Computed values

## Ti4CoNi (Cmmm)
MACE-MPA-0 (machine-learned potential) results
mixing energy relative to Ti2Co and Ti2Ni in the I4/mmm structure: 9.633 meV atom⁻¹